First-principles data

With transition-state theory on RPBE//r²SCAN+rVV10, we obtain for the etch step (*Si)2SiCl2 → the surface without it + SiCl2(g) (SiCl2 leaving; once the site has reacted with 1 HCl) on (2×1) Si0.5Ge0.5(100) with one chlorine atom chemisorbed on each atom of the surface dimers (at the Si that starts bonded to Cl at 2.06, Cl at 2.07, Si at 2.36 and Si at 2.38 Å, whose 2.36 Å bond breaks, whose 2.38 Å bond breaks, 1.22 nm² cell) (remark: r2SCAN+rVV10 missed its lab check on barriers; a lower path may exist; includes the strain of a crowded layer; one random arrangement of the alloy; other bonds change too) a log10 rate constant for passage through the transition state (s⁻¹, T = 25 °C) of -15.0, a log10 rate constant for passage through the transition state (s⁻¹, T = 250 °C) of -2.7 and a log10 rate constant for passage through the transition state (s⁻¹, T = 600 °C) of 3.9.
With PBEsol on r²SCAN+rVV10 geometries, we obtain for a free-standing (112) slab of tetragonal (P42/nmc) HfO2 with 8 cation layers (indexed on a 3.6 × 3.6 × 5.2 Å cell, with 2 H2O taken up on each face per 36 Å² cell) (remark: the same calculation in r2SCAN+rVV10 missed its lab check; it may have no barrier to the lower form; only metastable) a specific surface energy (mean of both faces, relative to the crystal and free H2O at 0 K) of 0.09 J m⁻².